First-principles data

monoclinic HfO2 in P21/c, As on O's site, threefold O site, charge +1, As relaxed off the site, like an interstitial beside a vacancy by HSE06 => arsenic–hafnium separation (2nd closest Hf atom neighbouring As or its initial position) 2.55 Å, spring constant for stretching between arsenic and the 2nd closest hafnium atom adjacent to it or to its initial position 9.6 eV/Å², d(As–Hf) for the 3rd closest Hf neighboring As or its starting site 2.58 Å, radial force constant for the 3rd shortest As–Hf contact (counting Hf atoms neighbouring As or its unrelaxed site) 7.8 eV/Å², d(As–O) for the 3rd closest O neighboring As or its starting site 3.07 Å, radial force constant for the 3rd shortest As–O contact (counting O atoms neighbouring As or its unrelaxed site) 1.7 eV/Å²